{"formula": "decomposition of adsorbed SiH₂N(CH₃)₂ to adsorbed N(CH₃)₂ and adsorbed SiH₂ on the W(110) surface", "xc": "optB88-vdW//rev-vdW-DF2", "remark": "not checked against measurements", "reaction energy (each species adsorbed separately) [eV]": -0.25}
{"formula": "elementary step cyclo[CCH(O)CH₂CHCHCH]* + O* -> cyclo[CCH(O)CHCHCHCH]* + OH* on the Ru(10-11) surface", "xc": "r2SCAN+rVV10//rev-vdW-DF2", "remark": "not checked against measurements", "reaction energy (each species adsorbed separately) [eV]": 0.02}
{"formula": "amorphous Al2O3 with 7.2 OH per nm², carrying the product of O-H* + Ru(tmm)(CO)3 → O-Ru(CO)3(tmm·H)*", "case": "reaction Ru(CO)3(tmm·H)* + H2 → Ru(CO)2(tmm·H)(H2)* + CO, 1.11 nm² cell", "xc": "optB88-vdW//r2SCAN+rVV10", "remark": "not checked against measurements; one patch of a glass that a learned potential made; the precursor's own reaction is doubtful; the slab has a lower form", "reaction energy (from the separated reactants to the adsorbed products) [eV]": 0.94, "reaction energy (from the separated reactants to the separated products) [eV]": 1.19, "desorption energy of the gaseous product [eV]": 0.25}
{"formula": "scission of CH₂CH* into C₂H₂* and H* on the (100) face of the δ phase of Ni₂Si terminated by Ni (axes b < a < c)", "xc": "r2SCAN+rVV10//rev-vdW-DF2", "remark": "not checked against measurements", "reaction energy (each species adsorbed separately) [eV]": 0.32}
{"formula": "clean Mo(110)", "case": "reaction [O]* + Mo(NMe2)4 → NMe2* + [O]Mo(NMe2)3 (Mo(NMe2)4 = tetrakis(dimethylamido)molybdenum) at a full inhibitor layer of acetic acid (bound by AcOH → C2H3O* + O* + ½ H2; 3.9 per nm²), A = 1.54 nm² per cell", "xc": "r2SCAN+rVV10", "remark": "not checked against measurements", "reaction energy (from the separated reactants to the separated products) [eV]": 0.70}
{"formula": "methyl-functionalized amorphous SiO₂ (model of SiOCH) with 2.8 Si-CH₃/nm² and 1.4 OH/nm²", "case": "reaction [C8H18O3P]* + Ru(tmm)(CO)3 → [C8H18O3P]Ru(tmm)(CO)2* + CO (Ru(tmm)(CO)3 = tricarbonyl(trimethylenemethane)ruthenium) at a full inhibitor layer of octylphosphonic acid (bound by OctPO3H2 + OH* → PC8H18O3* + H2O; 0.7 per nm²), A = 1.45 nm² per cell", "xc": "optB88-vdW//r2SCAN+rVV10", "remark": "not checked against measurements; one patch of a glass that a learned potential made; the separated products may be too high; the slab may have a lower form", "reaction energy (from the separated reactants to the separated products) [eV]": 1.08}
{"formula": "hydroxylated m-HfO₂(-111), OH_t = 2.3 nm⁻² and OH_br = 2.3 nm⁻² (t = terminal, br = bridging)", "case": "reaction O-H* + (O)2Hf(NMe2)2* → (O)3Hf(NMe2)* + HNMe2 (later ligand exchange; following O-H* + Hf(NMe2)4 → O-Hf(NMe2)3* + HNMe2 and then O-H* + O-Hf(NMe2)3* → (O)2Hf(NMe2)2* + HNMe2; the grafted Hf is bonded to four O of the surface), A = 1.31 nm² per surface cell", "xc": "rev-vdW-DF2//r2SCAN+rVV10", "remark": "not checked against measurements; may be largely strain; the initial surface has a lower form", "reaction energy (to the separated products) [eV]": 1.68, "reaction energy (to the adsorbed products, before desorption) [eV]": 0.03}
{"formula": "Si(100)-(2×1) surface with every surface dimer terminated by one F per atom", "case": "etch step (*Si)SiF3 + F(g) → *Si• + SiF4(g) (F• breaking the last Si-Si back bond; once the site has reacted with 2 F2; Ge in place of one of the site's Si neighbours), surface area of 1.18 nm² per cell", "xc": "r2SCAN+rVV10", "remark": "not checked against measurements; its electronic state is in doubt", "reaction energy (from the separated reactants to the adsorbed products, before desorption) [eV]": -4.71, "desorption energy of the gaseous product [eV]": 0.53}
{"formula": "the reaction Al(N(CH3)2)Cl2* → AlCl2* + N(CH3)2* on Al-terminated Al3Ti(110)", "xc": "optB88-vdW//rev-vdW-DF2", "remark": "this method puts whole depositions too far uphill", "reaction energy (each species adsorbed separately) [eV]": 0.36}
{"formula": "clean Pt(111)", "case": "reaction MoO2Cl2 → MoO2Cl* + Cl* at a full inhibitor layer of acetylacetone (enol) (bound by Hacac → C5H7O2* + ½ H2; 2.4 per nm²), A = 1.67 nm² per cell", "xc": "rev-vdW-DF2//r2SCAN+rVV10", "remark": "not checked against measurements; the inhibitors move aside, over an unknown barrier", "reaction energy (from the separated reactants to the adsorbed products) [eV]": -0.60}
{"formula": "the reaction SiH3I* → SiH3* + I* on Si-terminated C49-TiSi2(021) (axes a < c < b)", "xc": "optB88-vdW//rev-vdW-DF2", "remark": "not checked against measurements", "reaction energy (each species adsorbed separately) [eV]": -1.54}
{"formula": "reaction Mo(CH3NCH2)(N(CH3)2)* → Mo(N(CH3)2)* + CH3NCH2* on Si-terminated hexagonal MoSi2(10-11)", "xc": "RPBE//rev-vdW-DF2", "remark": "this method puts whole depositions too far uphill", "reaction energy (each species adsorbed separately) [eV]": -0.31}
{"formula": "β-Si₃N₄(0001) with 6.0 × 10¹⁴ cm⁻² OH and 6.0 × 10¹⁴ cm⁻² NH", "case": "reaction N-H* + butanal → N-(butanal·H)*, A = 1.50 nm² per cell", "xc": "rev-vdW-DF2//r2SCAN+rVV10", "remark": "not checked against measurements; the slab has a lower form", "reaction energy (from the separated reactants to the adsorbed products, with the surface annealed) [eV]": 0.91}
{"formula": "the reaction Co(tmeda)Cl2* → CoCl2* + tmeda* on Al/Co-terminated CoAl(110)", "case": "tmeda: tetramethylethylenediamine", "xc": "RPBE//rev-vdW-DF2", "remark": "this method puts whole depositions too far uphill; may include the slab's own magnetism", "reaction energy (each species adsorbed separately) [eV]": 0.08}
{"formula": "the reaction Mo(NH3)* → Mo* + NH3* on Mo/N-terminated β-Mo2N(001)", "xc": "r2SCAN+rVV10//rev-vdW-DF2", "remark": "this method puts whole depositions too far uphill; the program warned about an electronic state", "reaction energy (each species adsorbed separately) [eV]": 0.21}
{"formula": "the reaction Rh(acac)(CO)2* → Rh(CO)2* + acac* on Rh(111)", "case": "acac: acetylacetonate", "xc": "rev-vdW-DF2", "remark": "this method puts whole depositions too far uphill", "reaction energy (each species adsorbed separately) [eV]": 0.21}